Compound, System, Functional, Remark, Average low-frequency dielectric constant at constant strain, Clamped static out-of-plane κ for the long axis along the film normal and the 2-fold axis in the film plane, Average ion-clamped dielectric constant ε_∞, Smallest principal value of ε_r^S (static), Intermediate principal clamped static permittivity ε^S, Maximum principal value of the clamped static dielectric tensor (constant strain)
monoclinic (P21/c) Hf0.5Zr0.5O2, "clamped to the polar phase's (001) plane at +1% biaxial strain, in its own lowest orientation, one quasi-random Hf16Zr16O64 cell", r²SCAN+rVV10, not checked against measurements, 19.2, 15.8, 4.77, 15.5, 20.6, 21.5